First-principles data

With r2SCAN+rVV10, we obtain for the band of the bend of OH bonded to Si (mixed with the Si-O stretch of OH bonded to Si; motion of the slab's own bonds; the higher in wavenumber of 2 such; one mode per cell) at the reacting site before the step O-HfCl3* + O → O-HfOCl2* + Cl (earlier: HfCl4 binds at O-H and loses Cl as HCl) on SiO2(101) (α-cristobalite, 4.9 single silanols/nm²) (simulation cell of 1.6 nm²) (remark: not checked against measurements) an IR band intensity per simulation cell (electric field along the surface normal) of 3.9 km/mol.